GGA-PBEsol run on Cs2MoOCl5 (I4mm) finished: calculated Eg = 0.57 eV
r²SCAN+rVV10 run on NaScW2O8 (P-3m1) finished: calculated Eg = 4.57 eV
HSE06 hybrid DFT run on HgBe7S6Se2 (P3m1) finished: calculated Eg = 2.09 eV
GGA-PBEsol run on Rb3NbO4 (I-42m), +4.5% biaxial strain in the (100) plane, other dimensions held finished: calculated Eg = 3.09 eV
sX-LDA run on BaSiF6 (R-3), on the lattice of SrSiF6 finished: calculated Eg = 10.03 eV
r2SCAN meta-GGA run on ScCu2Ga4 (I4/mmm), 8 GPa finished: calculated Eg = 0.00 eV
HSE06 hybrid DFT run on Au5Zn4Sn (P4/mmm) finished: calculated Eg = 0.00 eV
HSE06 hybrid DFT run on MgZnSiAl2 (I4mm), +3% uniaxial strain along [110] finished: calculated Eg = 0.00 eV
r2SCAN meta-GGA run on Ba3Al2GeSi (C2/m) finished: calculated Eg = 0.00 eV
HSE06 hybrid DFT run on MgSc2GeN4 (I-42m), -1.5% uniaxial strain along [100] finished: calculated Eg = 3.99 eV
HSE06 hybrid DFT run on Cu2CdSiTe4 (Ama2), +2.25% shear strain between [100] and [010] finished: calculated Eg = 1.24 eV
RS-DDH run on KVCl6 (F-43m), [111] axis strained uniaxially by +1% finished: calculated Eg = 2.77 eV